DFT-r2SCAN run on SrCaSb2O4Cl2 (Amm2) finished: minimum optical phonon frequency ω_min at the Γ point (imaginary modes negative) = 93.30 cm-1
HISS run on BeCdSeTe (Pmm2), +1% biaxial strain in the (100) plane finished: minimum optical phonon frequency ω_min at the Γ point (imaginary modes negative) = 72.21 cm-1
DFT-PBEsol run on CdSiF6 (No. 148) finished: minimum optical phonon frequency ω_min at the Γ point (imaginary modes negative) = 113.7 cm-1, average ε∞ = 2.199, n_avg (long-wavelength limit, mean over directions) = 1.483, ne − no = 0.009
DFT-PBEsol run on Na2Rh (No. 225), under 2 GPa pressure finished: minimum optical phonon frequency ω_min at the Γ point (imaginary modes negative) = 171.4 cm-1
DFT-PBEsol run on Sr2Li2HfSe5 (No. 12), -0.5% (001) biaxial strain finished: minimum optical phonon frequency ω_min at the Γ point (imaginary modes negative) = 36.37 cm-1
MEAM (force field) run on Pd4Ni (No. 139), uniaxially strained by +1% along [110] finished: minimum optical phonon frequency ω_min at the Γ point (imaginary modes negative) = 81.31 cm-1
DFT-r2SCAN run on Ga3NAs2 (No. 25) finished: minimum optical phonon frequency ω_min at the Γ point (imaginary modes negative) = 64.65 cm-1
SG4 run on CdHg3Te4 (No. 38) finished: minimum optical phonon frequency ω_min at the Γ point (imaginary modes negative) = 17.05 cm-1
PET-OMAD-S (machine-learned potential) run on TaW2B6 (R-3m) finished: minimum optical phonon frequency ω_min at the Γ point (imaginary modes negative) = 121.7 cm-1
PET-OMat-S+D3(BJ) (machine-learned potential) run on stibnite-type bismuth sulfide, uniaxially strained by -2.4% along [001], zero transverse strain finished: minimum optical phonon frequency ω_min at the Γ point (imaginary modes negative) = 36.34 cm-1
SevenNet-l3i5 (machine-learned potential) run on CdZn4O2Te3 (No. 160) finished: minimum optical phonon frequency ω_min at the Γ point (imaginary modes negative) = -113.9 cm-1
DFT-r2SCAN run on YPt2Al3 (P6/mmm) finished: minimum optical phonon frequency ω_min at the Γ point (imaginary modes negative) = 100.2 cm-1, basal-plane resistivity due to electron-phonon scattering at 300 K = 32.00 micro-ohm cm, e-ph resistivity at 300 K (I ∥ c) = 15.07 micro-ohm cm, λep = 0.758, electron mean free path at 300 K = 8.027 nm
r²SCAN+D3(BJ) run on BiSeBr (P63mc), +2.25% biaxial strain in the (0001) plane, other dimensions held finished: minimum optical phonon frequency ω_min at the Γ point (imaginary modes negative) = 15.92 cm-1
CHGNet 0.3.0 (machine-learned potential) run on Ca2CuO3 (Immm), +1% biaxial strain in the (100) plane finished: minimum optical phonon frequency ω_min at the Γ point (imaginary modes negative) = 121.1 cm-1
DFT-PBEsol run on zinc-blende beryllium sulfide (No. 216), uniaxially strained by +1% along [110] finished: minimum optical phonon frequency ω_min at the Γ point (imaginary modes negative) = 565.9 cm-1, orientation-averaged phonon thermal conductivity at 300 K = 172.5 W/m-K, average κL at 300 K (isotopically pure) = 189.1 W/m-K
PET-MAD-S 1.6 (machine-learned potential) run on ScInAlN3 (No. 156) finished: minimum optical phonon frequency ω_min at the Γ point (imaginary modes negative) = 144.2 cm-1, orientation-averaged phonon thermal conductivity at 300 K = 9.415 W/m-K, lattice contribution to the thermal conductivity normal to the c axis at 300 K = 9.327 W/m-K, lattice thermal conductivity κL along c at 300 K = 9.591 W/m-K, average κL at 300 K (isotopically pure) = 9.422 W/m-K
PET-MAD-S 1.6+D3(BJ) (machine-learned potential) run on HfTi2S6 (No. 162), biaxially strained by -1.5% in the (0001) plane, cell otherwise fixed finished: minimum optical phonon frequency ω_min at the Γ point (imaginary modes negative) = 80.03 cm-1
DFT-HSE06 run on BaSrS2O8 (No. 148) finished: minimum optical phonon frequency ω_min at the Γ point (imaginary modes negative) = 58.39 cm-1
DFT-r2SCAN run on InAlPAs (Pmm2), +1.5% uniaxial strain along [001], other dimensions held finished: minimum optical phonon frequency ω_min at the Γ point (imaginary modes negative) = 51.17 cm-1
PBEsol+D3(BJ) run on double perovskite Ba2CdWO6 (Fm-3m) finished: minimum optical phonon frequency ω_min at the Γ point (imaginary modes negative) = -106.2 cm-1, average ε∞ = 4.887, n_avg (long-wavelength limit, mean over directions) = 2.211, ne − no = 0.000
DFT-HSE06 run on ScB3N4 (No. 6) finished: minimum optical phonon frequency ω_min at the Γ point (imaginary modes negative) = 83.93 cm-1
DFT-PBEsol run on CdZnSSe (No. 156) finished: minimum optical phonon frequency ω_min at the Γ point (imaginary modes negative) = 24.91 cm-1
WC run on Ni3Sn (No. 139) finished: minimum optical phonon frequency ω_min at the Γ point (imaginary modes negative) = 153.2 cm-1
DFT-r2SCAN run on Rb2AgRhH6 (No. 164), -4.5% (0001) biaxial strain finished: minimum optical phonon frequency ω_min at the Γ point (imaginary modes negative) = 37.19 cm-1, average ε∞ = 3.597, n_avg (long-wavelength limit, mean over directions) = 1.897, ne − no = 0.394
PET-OMAD-S (machine-learned potential) run on Pb2Cd2S3Se (No. 166) finished: minimum optical phonon frequency ω_min at the Γ point (imaginary modes negative) = 41.38 cm-1
DFT-r2SCAN run on Ba2N2H (No. 15), -1% (001) biaxial strain finished: minimum optical phonon frequency ω_min at the Γ point (imaginary modes negative) = 68.32 cm-1
DFT-PBEsol run on Ag10PtAu (Fmmm) finished: minimum optical phonon frequency ω_min at the Γ point (imaginary modes negative) = 47.36 cm-1
PET-OMat-S (machine-learned potential) run on AuIrS2 (R-3m) finished: minimum optical phonon frequency ω_min at the Γ point (imaginary modes negative) = 74.63 cm-1
DFT-r2SCAN run on SrCaCdTeO6 (No. 8) finished: minimum optical phonon frequency ω_min at the Γ point (imaginary modes negative) = 42.16 cm-1, average ε∞ = 3.826, n_avg (long-wavelength limit, mean over directions) = 1.956
Stillinger-Weber (force field) run on CdZn3Se4 (No. 115), +1.5% (110) biaxial strain finished: minimum optical phonon frequency ω_min at the Γ point (imaginary modes negative) = 62.44 cm-1
DFT-r2SCAN run on ZrNi2Si2 (I4/mmm), -1.5% biaxial strain in the (110) plane finished: minimum optical phonon frequency ω_min at the Γ point (imaginary modes negative) = 163.7 cm-1
DFT-PBEsol run on Rb2InBiIBr5 (P1), on the lattice of K2InBiIBr5 finished: minimum optical phonon frequency ω_min at the Γ point (imaginary modes negative) = 27.95 cm-1